Relaxed structures from a DFT study of a vacancy of Zn next to interstitial H in ZnSe (F-43m)

They can include metastable forms, forms that only their symmetry keeps from distorting, and reference structures, such as a clean host or a free molecule. Many lattices were held, and may come from another functional. Learned potentials proposed many of the starting structures, and made any amorphous part.

A supercell with the defect (1 H, 32 Se and 31 Zn atoms, charge -1), relaxed in r2SCAN:
64
Lattice="0 11.333 0 -11.333 0 0 0 0 11.333" pbc="T T T"
Zn -5.667 0.016 0.004
Zn -11.315 5.665 0.004
Zn -8.423 2.91 0.058
H -5.011 6.322 0.712
Se -6.979 4.354 1.332
Se -9.898 1.435 1.401
Se -4.251 1.434 1.412
Se -1.413 4.224 1.392
Se -9.898 7.082 1.412
Se -7.108 9.919 1.392
Se -1.414 9.918 1.404
Se -4.14 7.193 1.533
Zn -8.506 0.007 2.829
Zn -2.853 0.007 2.813
Zn -11.325 2.827 2.829
Zn -5.757 2.875 2.768
Zn -8.458 5.576 2.769
Zn -11.325 8.479 2.814
Zn -2.783 5.568 2.89
Zn -5.765 8.55 2.891
Se -7.083 1.418 4.247
Se -1.418 1.407 4.237
Se -9.915 4.25 4.247
Se -9.925 9.915 4.237
Se -4.275 4.224 4.256
Se -7.108 7.058 4.257
Se -1.414 7.081 4.251
Se -4.252 9.919 4.251
Zn -5.669 0.015 5.676
Zn -8.492 2.841 5.675
Zn -2.835 2.822 5.671
Zn -11.318 5.663 5.676
Zn -5.669 5.663 5.694
Zn -8.511 8.497 5.671
Zn -2.862 8.471 5.683
Zn -0.003 11.33 5.667
Se -9.916 1.417 7.079
Se -4.255 1.428 7.093
Se -7.083 4.249 7.104
Se -1.408 4.246 7.071
Se -9.905 7.077 7.093
Se -4.257 7.076 7.108
Se -7.087 9.925 7.071
Se -1.424 9.907 7.07
Zn -8.492 0.008 8.508
Zn -2.839 -0.001 8.494
Zn -11.325 2.841 8.508
Zn -2.891 5.569 8.538
Zn -5.764 8.441 8.538
Zn 0.001 8.493 8.494
Zn -5.607 2.897 8.572
Zn -8.436 5.725 8.573
Se -7.08 1.434 9.916
Se -1.409 1.409 9.906
Se -9.899 4.252 9.916
Se -1.413 7.057 9.89
Se -9.924 9.924 9.906
Se -4.275 9.918 9.889
Se -4.311 4.326 10.004
Se -7.006 7.021 10.004
Zn -2.889 2.859 11.245
Zn -8.473 8.443 11.245
Zn -2.789 8.543 11.237
Zn -11.319 0.013 11.331

A supercell with the defect (1 H, 32 Se and 31 Zn atoms, charge -1), relaxed in HSE06:
64
Lattice="0 11.333 0 -11.333 0 0 0 0 11.333" pbc="T T T"
Zn -5.667 0.016 0.003
Zn -11.316 5.665 0.003
Zn -8.415 2.917 0.06
H -5.013 6.319 0.707
Se -6.964 4.368 1.324
Se -9.894 1.438 1.399
Se -4.253 1.435 1.411
Se -1.414 4.222 1.391
Se -9.898 7.08 1.411
Se -7.11 9.918 1.392
Se -1.415 9.918 1.402
Se -4.144 7.188 1.528
Zn -8.507 0.009 2.827
Zn -2.855 0.008 2.81
Zn -11.324 2.825 2.827
Zn -5.755 2.878 2.764
Zn -8.455 5.577 2.764
Zn -11.325 8.478 2.81
Zn -2.784 5.567 2.889
Zn -5.765 8.548 2.889
Se -7.083 1.419 4.246
Se -1.419 1.406 4.237
Se -9.914 4.25 4.246
Se -9.926 9.913 4.237
Se -4.275 4.222 4.256
Se -7.111 7.058 4.256
Se -1.415 7.08 4.251
Se -4.253 9.919 4.251
Zn -5.671 0.015 5.678
Zn -8.49 2.843 5.676
Zn -2.836 2.819 5.671
Zn -11.318 5.662 5.677
Zn -5.671 5.662 5.69
Zn -8.514 8.496 5.672
Zn -2.863 8.47 5.684
Zn -0.003 11.329 5.667
Se -9.916 1.416 7.079
Se -4.258 1.429 7.096
Se -7.083 4.249 7.105
Se -1.411 4.245 7.074
Se -9.904 7.073 7.095
Se -4.26 7.073 7.107
Se -7.088 9.922 7.073
Se -1.425 9.906 7.07
Zn -8.489 0.01 8.51
Zn -11.323 2.843 8.509
Zn -2.898 5.567 8.54
Zn -5.767 8.435 8.54
Zn 0.001 8.491 8.493
Zn -2.84 11.332 8.492
Zn -5.606 2.903 8.575
Zn -8.43 5.726 8.576
Se -7.079 1.435 9.917
Se -1.412 1.41 9.906
Se -9.898 4.253 9.917
Se -1.416 7.056 9.889
Se -9.922 9.92 9.906
Se -4.277 9.917 9.888
Se -4.324 4.339 10.016
Se -6.994 7.009 10.017
Zn -2.894 2.864 11.244
Zn -8.469 8.439 11.245
Zn -2.791 8.542 11.235
Zn -11.316 0.016 11.328

A supercell with the defect (1 H, 32 Se and 31 Zn atoms, charge -1), relaxed in PBEsol:
64
Lattice="0 11.333 0 -11.333 0 0 0 0 11.333" pbc="T T T"
Zn -5.666 0.017 0.007
Zn -11.316 5.666 0.006
Zn -8.419 2.913 0.058
H -5.039 6.295 0.727
Se -6.962 4.371 1.316
Se -9.894 1.438 1.397
Se -4.25 1.439 1.41
Se -1.414 4.224 1.392
Se -9.894 7.083 1.409
Se -7.109 9.919 1.392
Se -1.416 9.916 1.4
Se -4.142 7.191 1.541
Zn -8.507 0.009 2.828
Zn -2.855 0.006 2.81
Zn -11.324 2.825 2.827
Zn -5.755 2.88 2.764
Zn -8.452 5.58 2.763
Zn -11.326 8.477 2.811
Zn -2.783 5.57 2.894
Zn -5.763 8.55 2.894
Se -7.081 1.424 4.241
Se -1.417 1.406 4.235
Se -9.906 4.251 4.237
Se -9.927 9.916 4.236
Se -4.276 4.223 4.258
Se -7.111 7.058 4.258
Se -1.411 7.081 4.254
Se -4.251 9.921 4.254
Zn -5.672 0.018 5.675
Zn -8.49 2.843 5.675
Zn -2.834 2.818 5.67
Zn -11.314 5.657 5.673
Zn -5.671 5.662 5.695
Zn -8.515 8.499 5.671
Zn -2.865 8.468 5.687
Zn -0.004 11.329 5.669
Se -9.915 1.418 7.078
Se -4.254 1.427 7.094
Se -7.083 4.25 7.108
Se -1.406 4.242 7.07
Se -9.906 7.076 7.093
Se -4.26 7.072 7.113
Se -7.089 9.927 7.071
Se -1.426 9.906 7.071
Zn -8.49 0.013 8.51
Zn -11.32 2.842 8.51
Zn -2.891 5.561 8.536
Zn -5.771 8.442 8.536
Zn -0.002 8.492 8.495
Zn -2.84 11.33 8.496
Zn -5.602 2.896 8.57
Zn -8.437 5.731 8.57
Se -7.076 1.438 9.917
Se -1.408 1.41 9.904
Se -9.895 4.256 9.917
Se -1.416 7.053 9.888
Se -9.922 9.924 9.903
Se -4.279 9.917 9.889
Se -4.32 4.332 10.013
Se -7 7.012 10.013
Zn -2.887 2.86 11.243
Zn -8.473 8.446 11.242
Zn -2.797 8.536 11.239
Zn -11.318 0.013 11.328

A supercell with the defect (1 H, 32 Se and 31 Zn atoms, charge -1), relaxed in RPBE:
64
Lattice="0 11.333 0 -11.333 0 0 0 0 11.333" pbc="T T T"
Zn -5.667 0.018 0.009
Zn -11.314 5.665 0.01
Zn -8.402 2.93 0.063
H -5.037 6.296 0.714
Se -6.924 4.409 1.281
Se -9.885 1.447 1.391
Se -4.25 1.442 1.41
Se -1.416 4.219 1.388
Se -9.891 7.083 1.41
Se -7.113 9.917 1.387
Se -1.418 9.915 1.395
Se -4.152 7.181 1.529
Zn -5.764 2.891 2.748
Zn -8.442 5.569 2.748
Zn -8.509 0.008 2.826
Zn -2.856 0.003 2.807
Zn -11.324 2.823 2.826
Zn -11.33 8.477 2.807
Zn -2.788 5.561 2.89
Zn -5.772 8.545 2.89
Se -7.079 1.429 4.234
Se -1.418 1.403 4.234
Se -9.904 4.252 4.234
Se -9.929 9.915 4.234
Se -4.282 4.218 4.258
Se -7.115 7.051 4.258
Se -1.414 7.078 4.251
Se -4.254 9.919 4.251
Zn -5.671 0.022 5.677
Zn -8.489 2.843 5.675
Zn -2.836 2.816 5.669
Zn -11.31 5.661 5.676
Zn -5.671 5.662 5.697
Zn -8.518 8.496 5.669
Zn -2.869 8.464 5.683
Zn -0.006 11.327 5.67
Se -9.916 1.417 7.078
Se -4.261 1.436 7.103
Se -7.084 4.249 7.111
Se -1.411 4.245 7.071
Se -9.897 7.071 7.102
Se -4.26 7.072 7.116
Se -7.088 9.921 7.071
Se -1.43 9.902 7.07
Zn -8.488 0.012 8.51
Zn -11.321 2.844 8.51
Zn -2.905 5.551 8.544
Zn -5.782 8.428 8.543
Zn -0.006 8.488 8.495
Zn -2.845 11.327 8.495
Zn -5.597 2.914 8.588
Zn -8.42 5.735 8.588
Se -7.076 1.44 9.917
Se -1.415 1.413 9.904
Se -9.893 4.255 9.917
Se -1.418 7.044 9.887
Se -9.918 9.917 9.903
Se -4.288 9.914 9.886
Se -4.354 4.373 10.052
Se -6.959 6.978 10.051
Zn -2.901 2.869 11.232
Zn -8.463 8.431 11.233
Zn -2.801 8.531 11.23
Zn -11.314 0.017 11.329
